According to r²SCAN, rhombohedral Ca4TiTa3N8 (R-3m, no. 166) has a λ at the reflectance dip of 690 nm and a reflectance at the dip of 13 %. At the r²SCAN level, tetragonal BaMgRu2Ge2 (P4mm, no. 99) shows a formation enthalpy of -0.41 eV atom⁻¹. According to r²SCAN, tetragonal Ba2Pt4ZnSn3 (P-4m2, no. 115) has a L* value of 80, a CIELAB a* (+ red, − green) of -2, a b* (CIELAB color) of 13 and a C* (CIELAB color) of 13. At the r²SCAN level, L12 lanthanum tristannide shows a La 5d partial density of states at the Fermi level per eV per La atom of 0.52, a La 4f partial density of states at the Fermi level per eV per La atom of 0.26, a Sn 5s partial density of states at the Fermi level per eV per Sn atom of 0.099 and a Sn 5p partial density of states at the Fermi level per eV per Sn atom of 0.54. At the r²SCAN level, BaZr2F11 (Ibam) shows a V_zz at the Ba nucleus of -0.67 ×10²¹ V/m², an EFG asymmetry (Ba) of 0.41, a magnitude of the Ba quadrupole coupling constant of 3.83 MHz, a highest nuclear quadrupole resonance frequency of barium of 1.97 MHz, a V_zz at the Zr nucleus of 10.1 ×10²¹ V/m² and an EFG asymmetry (Zr) of 0.64. According to r²SCAN, monoclinic SrCa2Ni2 (C2/c, no. 15) has a Sr 4d partial density of states at the Fermi level per eV per Sr atom of 0.47, a Ca 3d partial density of states at the Fermi level per eV per Ca atom of 0.39 and a Ni 3d partial density of states at the Fermi level per eV per Ni atom of 0.72. At the r²SCAN level, tetragonal Zr8Cu3Zn (P4/mmm, no. 123) shows a V_zz at the Zn nucleus of -0.92 ×10²¹ V/m², an EFG asymmetry (Zn) of 0.00, a magnitude of the Zn quadrupole coupling constant of 2.72 MHz and a highest nuclear quadrupole resonance frequency of zinc of 0.817 MHz. At the r²SCAN level, orthorhombic LaPt2Si (Cmcm, no. 63) shows a hyperbolic window width of 0.00 eV and an interband ε_2 averaged over 800–2500 nm of 26.